At the MS-PBEl level, CaB2Se4 (Cccm) shows a heat of formation of -0.69 eV per atom.

According to PET-OMat-S (machine-learned potential), AuPt2La6 (P-31m) has a heat of formation of -0.63 eV per atom.

According to HSE06, YLuAsSb (R3m) has a heat of formation of -1.51 eV per atom.

According to PET-OMat-S (machine-learned potential), Ta5V4 (I4/mmm) has a heat of formation of 0.04 eV per atom.

According to PET-OMat-S (machine-learned potential), NbVNi12In2 (I4/mmm) has a heat of formation of -0.19 eV per atom.

According to HSE06, AlNi3 (Cmmm) (remark: doubtful: it includes the strain energy of another functional's geometry) has a heat of formation of -0.30 eV per atom. When AlNi3 (Pm-3m) is measured, the formation enthalpy is -153 kJ/mol (298 K, Knudsen effusion mass spectrometry).

At the MS-PBEl level, PtZr2S2Se4 (P3m1) (remark: doubtful: it includes the strain energy of another functional's geometry) shows a heat of formation of -1.04 eV per atom.

At the HSE06+D3(BJ) level, NbSnS4 (Pmmn) (remark: doubtful: it includes the strain energy of another functional's geometry) shows a heat of formation of -0.63 eV per atom.

At the HSE06+D3(BJ) level, C6Al2Cl10N2Se4 (P-1) (remark: doubtful: it includes the strain energy of another functional's geometry) shows a heat of formation of -0.51 eV per atom.

At the WC level, CsRbNiF5 (Imm2) (remark: doubtful: it includes the strain energy of another functional's geometry) shows a heat of formation of -2.35 eV per atom.

According to WC, Ag8Cu (C2/m) (remark: doubtful: it includes the strain energy of another functional's geometry) has a heat of formation of 0.04 eV per atom.

At the vdW-DF-cx level, CoRuMo2 (P4/mmm) shows a heat of formation of 0.02 eV per atom.

At the HSE06 level, Zn2Cu9 (C2/m) (remark: doubtful: it includes the strain energy of another functional's geometry) shows a heat of formation of -0.05 eV per atom.

According to PBEsol, HgMgSeTe (Pmn21) has a heat of formation of -0.61 eV per atom.

At the HSE06 level, MoHf3C3N (Amm2) (remark: doubtful: it includes the strain energy of another functional's geometry) shows a heat of formation of -1.03 eV per atom.

According to PBEsol, Al3InN2P2 (Cmm2) has a heat of formation of -0.56 eV per atom.

At the r2SCAN level, AlCu2Eu (R-3m) shows a heat of formation of -0.30 eV per atom.

At the HSE06 level, Ag2As2S7 (C2/m) (remark: doubtful: it includes the strain energy of another functional's geometry) shows a heat of formation of 0.29 eV per atom.

According to WC, HgNiPtTi (I-4m2) has a heat of formation of -0.39 eV per atom.

At the HSE06 level, NiCo3Fe (P2_1/m) (remark: doubtful: it includes the strain energy of another functional's geometry) shows a heat of formation of -0.12 eV per atom.

At the HSE06+D3(BJ) level, AgH4C2N3Te2 (P2_1/c) (remark: doubtful: it includes the strain energy of another functional's geometry) shows a heat of formation of 0.01 eV per atom.

According to r2SCAN, Pt7Nb6 (R-3m) has a heat of formation of -0.50 eV per atom.

At the r2SCAN-L level, HgPbTe2 (C2/m) (remark: doubtful: it includes the strain energy of another functional's geometry) shows a heat of formation of -0.23 eV per atom.

At the rev-vdW-DF2 level, WSSe (P3m1) (P3m1 order with 13% unlike pairs) shows a heat of formation of -0.75 eV per atom.

At the LDA level, GaInFe4N2 (P-6m2) (remark: doubtful) shows a heat of formation of -0.30 eV per atom.

At the rev-vdW-DF2 level, VMo3Se8 (Imm2) shows a heat of formation of -0.68 eV per atom.

At the PBEsol level, Al2CuRh (P4/mmm) shows a heat of formation of -0.66 eV per atom.

According to r2SCAN, BiInTe (Pnma) (remark: doubtful: it includes the strain energy of another functional's geometry) has a heat of formation of -0.31 eV per atom.

At the r2SCAN+rVV10 level, C6Cl8O4 (P-1) shows a heat of formation of -0.48 eV per atom.

At the optB88-vdW level, Hg5Cu3 (P4/mmm) shows a heat of formation of 0.22 eV per atom.

According to r2SCAN, Cd3Mg2SeTe4 (Cm) has a heat of formation of -0.80 eV per atom.

At the SevenNet-l3i5 (machine-learned potential) level, BiNi6Sc (P4/mmm) shows a heat of formation of -0.12 eV per atom.